Calculated properties

1. CsInVCl6 in P312, (11-20) surface, 6.5 Å film: r2SCAN (remark: not the ground state) ionization potential (IP) 5.00 eV
2. ordered PbS0.5Se0.5 in Fmmm, no. 69, (100) facet, t_film = 10.6 Å: HSE06 ionization potential (IP) 4.64 eV